DFT results

According to HSE, a Si atom (bonded to 3 O at 1.62 to 1.64 Å and 1 Si at 2.43 Å; 1.8 Å from the defect's centre; 0.6 Å into the Si from the interface) at a Si vacancy (charge +1; spin moment 1 μB; 1.0 Å into the Si from the interface) in a stack of SiO₂/Si(110) interface (remark: one small model of the interface; atoms move off their sites) has an intrinsic-atomic-orbital (IAO) charge of Si (ground state) of 1.46 e.
At the CCSD(T)//ωB97X-D3(BJ) level, the reaction ZrH₂Cl₂(g) + e⁻ → ZrH₂Cl⁺(g) + Cl(g) + 2e⁻ (remark: not checked against measurements) shows a thermochemical threshold energy at 0 K of 12.71 eV.
At the ωB97M-V//ωB97X-D3(BJ) level, gaseous Fe(CO)(NO)⁻ (singlet, anion of: carbonyl(nitrosyl)iron) (remark: the triplet is spin-contaminated, so the true gap may differ much; spin-contaminated) shows an electronic energy of the triplet relative to the singlet of 0.46 eV.
According to HSE06 on r²SCAN geometries, a Ga atom (bonded to 4 O; 3.13 Å from the defect) at interstitial H (charge +1; as a hydroxyl; nearest metals Zn at 2.4 Å, Zn at 2.4 Å, In at 2.6 Å, Zn at 2.8 Å and Zn at 2.9 Å) in a-In–Ga–Zn–O with cation ratio In:Ga:Zn = 3:1:1 (remark: such values missed their lab check; a learned potential made the glass) has a quadrupole coupling C_Q of ⁷¹Ga of 16.1 MHz.